With DFT-PBEsol, we obtain for a neutral Se vacancy in a sheet of HfSeHBr (36-atom cell) (remark: doubtful) a CBM depth below vacuum of 4.16 eV.
Calculations on the (010) facet of AuGaS<sub>2</sub> (Cc, No. 9) (8.4-Å-thick slab) with EV93 yield a CBM depth below vacuum of 3.38 eV.
With HISS, we obtain for the (001) surface of CaCO3 (P-1) (6.2 Å film) a CBM depth below vacuum of 0.85 eV.
Calculations on the (010) facet of ordered Sc<sub>2</sub>S<sub>2.5</sub>Se<sub>0.5</sub> (C2/m, No. 12) (3.7-Å-thick slab) with DFT-PBEsol yield a CBM depth below vacuum of 4.49 eV.
Calculations on the (100) facet of LaCN<sub>2</sub>F (Cmcm, No. 63) (5.8-Å-thick slab) with optPBE-vdW yield a CBM depth below vacuum of 2.14 eV.
In the lab, SiO2 (amorphous) shows an electron affinity of 0.9 eV (298 K). With HSE06@PBE, we obtain for the (100) surface of stishovite (SiO2) (P42/mnm) (4.2 Å film) a CBM depth below vacuum of 3.54 eV.
With DFT-HSE06, we obtain for the (110) facet of Ra<sub>2</sub>PbTeO<sub>6</sub> (Fm-3m, No. 225) (12.3-Å-thick slab) a CBM depth below vacuum of 2.66 eV.
With DFT-r2SCAN, we obtain for the (110) facet of Y<sub>2</sub>Sc<sub>2</sub>AlN<sub>5</sub> (C2/m, No. 12) (12.1-Å-thick slab) a CBM depth below vacuum of 2.01 eV.
With r2SCAN+rVV10, we obtain for the (110) facet of Ni<sub>2</sub>PtF<sub>8</sub> (C2/m, No. 12) (10.8-Å-thick slab) (remark: not the ground state) a CBM depth below vacuum of 5.08 eV.
With DFT-HSE06, we obtain for the (001) surface of Bi2O2Se (C2/c) (5.7 Å film) a CBM depth below vacuum of 3.72 eV.
With DFT-HSE06, we obtain for the (010) facet of LaYSc<sub>2</sub>O<sub>6</sub> (Pmn2<sub>1</sub>, No. 31) (11.5-Å-thick slab) a CBM depth below vacuum of 1.65 eV.
Calculations on the (111) facet of Sc<sub>2</sub>CrH<sub>6</sub> (Fm-3m, No. 225) (15.0-Å-thick slab) with HLE16 yield a CBM depth below vacuum of 3.30 eV.